First-principles data

Formula; Case; Method; Remark; Atoms-in-molecules (AIM) charge of the reacting Zr atom at the transition state [e]; Atoms-in-molecules (AIM) charge of the reacting O atom at the transition state [e]; Atoms-in-molecules (AIM) charge of the reacting Mo atom at the transition state [e]; Atoms-in-molecules (AIM) charge of the reacting Cl atom at the transition state [e]
m-ZrO₂(1̄11) hydroxylated with 4.5 bridging OH nm⁻²; reaction MoCl5 → MoCl4* + Cl*, 1.33 nm² of surface per supercell; r²SCAN+rVV10; "an unconfirmed saddle; other bonds change too; the saddle may be that of another motion"; 2.66; -0.95; 2.23; -0.73